Simulation summary

Q: What does r2SCAN+rVV10 give for a substitutionally disordered alloy of GaP$_{0.889}$Sb$_{0.111}$ (F$\bar{4}$3m, no. 216)?
A: The mean nearest-neighbor Ga–Sb bond distance is 2.57 Å and the mean nearest-neighbor Ga–P bond distance is 2.36 Å.

Q: What does DFT (r2SCAN) give for a random alloy of Cu2CdSiSe0.417S3.583 (Pmn21)?
A: The mean nearest-neighbor Cu–Se bond distance is 2.43 Å, the mean nearest-neighbor Cu–S bond distance is 2.30 Å, the mean nearest-neighbor Cd–Se bond distance is 2.63 Å, the mean nearest-neighbor Cd–S bond distance is 2.55 Å, the mean nearest-neighbor Si–Se bond distance is 2.28 Å and the mean nearest-neighbor Si–S bond distance is 2.15 Å.

Q: What does r2SCAN+rVV10 give for a substitutionally disordered alloy of SnSb$_{0.267}$Te$_{0.733}$ (Fm$\bar{3}$m, no. 225)?
A: The mean nearest-neighbor Sn–Te bond distance is 3.15 Å and the mean nearest-neighbor Sn–Sb bond distance is 3.06 Å.

Task: estimate the DFT (r2SCAN) result for a substitutionally disordered alloy of Mn$_{0.25}$Ta$_{0.75}$B$_{2}$ (P6/mmm, no. 191).
Answer: mean nearest-neighbor Ta–B bond distance 2.43 Å and mean nearest-neighbor Mn–B bond distance 2.41 Å

Task: estimate the DFT (r2SCAN) result for a substitutionally disordered alloy of Y$_{0.625}$Gd$_{0.375}$TaO$_{4}$ (C2/c, no. 15).
Answer: mean nearest-neighbor Gd–O bond distance 2.39 Å and mean nearest-neighbor Y–O bond distance 2.37 Å

Q: What does r2SCAN+U give for a random alloy of V0.5Al1.5O3 (R-3c)?
A: The mean nearest-neighbor V–O bond distance is 2.01 Å and the mean nearest-neighbor Al–O bond distance is 1.93 Å.

Task: estimate the DFT (r2SCAN) result for a substitutionally disordered alloy of B$_{0.5}$Al$_{3.5}$C$_{3}$ (R$\bar{3}$m, no. 166).
Answer: mean nearest-neighbor Al–C bond distance 2.04 Å and mean nearest-neighbor B–C bond distance 1.90 Å

Task: estimate the r2SCAN+rVV10 result for a substitutionally disordered alloy of Al$_{0.369}$In$_{0.631}$P (F$\bar{4}$3m, no. 216).
Answer: mean nearest-neighbor In–P bond distance 2.54 Å and mean nearest-neighbor Al–P bond distance 2.39 Å

Q: What does DFT (r2SCAN) give for a random alloy of Co0.233Rh0.767Ga (Pm-3m)?
A: The mean nearest-neighbor Co–Ga bond distance is 2.54 Å and the mean nearest-neighbor Rh–Ga bond distance is 2.59 Å.

Q: What does r2SCAN+rVV10 give for a substitutionally disordered alloy of MoTe$_{0.273}$Se$_{1.727}$ (R3m, no. 160)?
A: The mean nearest-neighbor Mo–Se bond distance is 2.53 Å and the mean nearest-neighbor Mo–Te bond distance is 2.70 Å.

Q: What does DFT (r2SCAN) give for a substitutionally disordered alloy of Cu$_{0.5}$Ag$_{1.5}$CdSiS$_{4}$ (Pmn2$_{1}$, no. 31)?
A: The mean nearest-neighbor Ag–S bond distance is 2.54 Å and the mean nearest-neighbor Cu–S bond distance is 2.34 Å.

Q: What does DFT (r2SCAN) give for a substitutionally disordered alloy of V$_{0.5}$Ti$_{0.5}$Al$_{3}$ (I4/mmm, no. 139)?
A: The mean nearest-neighbor Ti–Al bond distance is 2.79 Å and the mean nearest-neighbor V–Al bond distance is 2.76 Å.

Q: What does r2SCAN+rVV10 give for a substitutionally disordered alloy of Hf$_{0.359}$W$_{0.641}$S$_{2}$ (R3m, no. 160) (remark: The semilocal gap was 0.06 eV narrower at other k-points than at the end members' valleys, so the gap is too wide by about that)?
A: The mean nearest-neighbor W–S bond distance is 2.42 Å and the mean nearest-neighbor Hf–S bond distance is 2.53 Å.

Q: What does r2SCAN+U give for a substitutionally disordered alloy of YP$_{0.75}$Cr$_{0.25}$O$_{4}$ (I4$_{1}$/amd, no. 141)?
A: The mean nearest-neighbor Cr–O bond distance is 1.69 Å and the mean nearest-neighbor P–O bond distance is 1.54 Å.

Q: What does DFT (r2SCAN) give for a random alloy of Co2MnGe0.5Ga0.5 (Fm-3m)?
A: The mean nearest-neighbor Co–Ge bond distance is 2.45 Å and the mean nearest-neighbor Co–Ga bond distance is 2.47 Å.

Q: What does DFT (r2SCAN) give for a random alloy of ZnSi0.625Ge0.375N2 (Pna21)?
A: The mean nearest-neighbor Si–N bond distance is 1.75 Å and the mean nearest-neighbor Ge–N bond distance is 1.85 Å.

Q: What does r2SCAN+rVV10 give for a substitutionally disordered alloy of AgAl$_{0.65}$In$_{0.35}$Te$_{2}$ (I$\bar{4}$2d, no. 122)?
A: The mean nearest-neighbor In–Te bond distance is 2.79 Å and the mean nearest-neighbor Al–Te bond distance is 2.63 Å.

Task: estimate the r2SCAN+rVV10 result for a random alloy of Pb0.636Mg0.364S (Fm-3m).
Answer: mean nearest-neighbor Pb–S bond distance 2.95 Å and mean nearest-neighbor Mg–S bond distance 2.73 Å

Q: What does r2SCAN+rVV10 give for a random alloy of CdTe0.114S0.886 (F-43m)?
A: The mean nearest-neighbor Cd–Te bond distance is 2.78 Å and the mean nearest-neighbor Cd–S bond distance is 2.54 Å.

Task: estimate the DFT (r2SCAN) result for a random alloy of Ta0.75Hf0.25B2 (P6/mmm).
Answer: mean nearest-neighbor Ta–B bond distance 2.45 Å and mean nearest-neighbor Hf–B bond distance 2.46 Å

Q: What does r2SCAN+rVV10 give for a random alloy of Ti0.897Zr0.103S2 (P-3m1)?
A: The mean nearest-neighbor Ti–S bond distance is 2.42 Å and the mean nearest-neighbor Zr–S bond distance is 2.53 Å.

Task: estimate the r2SCAN+rVV10 result for a substitutionally disordered alloy of MoO$_{0.128}$S$_{1.872}$ (R3m, no. 160).
Answer: mean nearest-neighbor Mo–S bond distance 2.40 Å and mean nearest-neighbor Mo–O bond distance 2.06 Å

Q: What does DFT (r2SCAN) give for a chemically disordered alloy of CuB0.5In0.5S2 (I-42d, #122)?
A: The mean nearest-neighbor In–S bond distance is 2.45 Å and the mean nearest-neighbor B–S bond distance is 1.99 Å.

Task: estimate the DFT (r2SCAN) result for a random alloy of Zn0.875Mg0.125GeO3 (R-3).
Answer: mean nearest-neighbor Zn–O bond distance 2.14 Å and mean nearest-neighbor Mg–O bond distance 2.11 Å